Al vacancy on Al-terminated Cmmm Al2Ti(001), ideally cleaved at the most stable terminating plane, a shorter than b by RPBE + transition-state theory with r2SCAN vibrations (remark: the same calculation in r2SCAN missed its lab check on pure metals' adatoms; this ideal face wouldn't be stable in equilibrium) → log10 of the defect diffusivity along [100] in cm²/s at 300 °C -5.5, log10 of the surface diffusion coefficient for mass transport times layer thickness, δD_s in cm³/s, at 100 °C along [100] for the stoichiometric crystal -22.2, log10 of the surface diffusion coefficient for mass transport times layer thickness, δD_s in cm³/s, at 300 °C along [100] for the stoichiometric crystal -18.1, log10 of the surface diffusion coefficient for mass transport times layer thickness, δD_s in cm³/s, at 400 °C along [100] for the stoichiometric crystal -17.0
Hf2Si in I4/mcm, complex of one Si atom on an Hf site and one Hf vacancy by PBEsol + transition-state theory with r2SCAN vibrations (remark: the same calculation in r2SCAN missed its lab check on diffusion in compounds; a lower path may exist) → base-10 logarithm of the point-defect diffusivity (cm²/s) at 300 °C for migration within the basal plane -23.4
the Si vacancy on Si/Ti-terminated FeB-type TiSi(010), ideal cut by RPBE + transition-state theory with r2SCAN vibrations (remark: the same calculation in r2SCAN missed its lab check on pure metals' adatoms; uses lower magnetic states in which it wasn't relaxed; this ideal face wouldn't be stable in equilibrium) → log10 D_defect (cm²/s) at 300 °C, ⊥ [001] -10.1, log10(δD_s / cm³ s⁻¹) at 100 °C across [001], stoichiometric crystal -40.0, log10(δD_s / cm³ s⁻¹) at 300 °C across [001], stoichiometric crystal -29.2, log10(δD_s / cm³ s⁻¹) at 400 °C across [001], stoichiometric crystal -26.2
HfAl in Cmcm, V_Al defect by PBEsol + transition-state theory with r2SCAN vibrations (remark: the same calculation in r2SCAN missed its lab check on diffusion in compounds) → log10 of the defect diffusion coefficient along the c axis in cm²/s at 300 °C -9.9